With GGA-PBEsol, we obtain for Ti2NiLi5 (space group I4/mmm) (remark: without LO-TO splitting) a highest optical phonon frequency at Γ of 453 1/cm.
With SevenNet-l3i5 (machine-learned potential), we obtain for intermetallic MnCo3Al2 (space group P4/mmm, #123) a heat of formation of -0.44 eV atom⁻¹.
Calculations on SnSi4C3Ge2 (space group Imm2, #44) with r2SCAN+rVV10 yield an a of 3.116 Å, a unit-cell edge length b of 3.226 Å, a lattice parameter c of 31.79 Å, a mass density of 4.285 g/cc, a mean NN distance of 2.025 Å and a shortest center-to-vertex distance in the Si coordination polyhedron of 1.803 Å.
Calculations on selenium (space group Pnnm, #58) with HSE06+D3(BJ) yield a calculated energy band gap of 1.83 eV. Measurements on Se (hexagonal, P3121) find a band gap of 1.74 eV (300 K).
Calculations on intermetallic V2FePd5 (space group P-4m2, #115) with GGA-PBEsol (remark: doubtful) yield a magnetization M of 0.08 μ_B/atom.
Calculations on titanium cobalt palladium germanide (Ti2CoPd3Ge3) (space group Amm2, #38) with GGA-PBEsol yield an average volume per atom of 14.8 Å^3/atom.
With GGA-PBEsol, we obtain for thulium palladium platinum arsenide (Tm2PdPtAs2) (space group P-4m2, #115) an average volume per atom of 20.8 Å^3/atom.
Calculations on vanadium tin platinum selenide (VSn2Pt2Se10) (space group P-3m1, #164) with TASK yield a magnetization M of 0.08 μ_B/atom.
Calculations on vanadium ditelluride (space group P-6m2, #187) (ISPIN = 1) with vdW-DF2 yield a calculated energy band gap of 0.00 eV.
With optPBE-vdW, we obtain for Ag2TeS (space group Cmc21, #36) a heat of formation of -0.04 eV atom⁻¹.
With r²SCAN, we obtain for intermetallic MgRh4ZnGa2 (space group P4/mmm, #123) (P4/mmm-type order, 100% pairs of dissimilar atoms) an a of 4.253 Å, a lattice parameter c of 6.024 Å, a mass density of 9.766 g/cc and a mean NN distance of 2.597 Å.
With r²SCAN, we obtain for Li2MgSiTe4 (space group I-4, #82) an average volume per atom of 30.8 Å^3/atom.